First-principles data

[mBJ] monoclinic AlVO4 (space group P2/c, No. 13): calculated band gap = 2.27 eV